Simulation summary

DFT (LDA) predicts that ScGa2PO7 [Cm] has an enthalpy of formation of -2.76 eV per atom.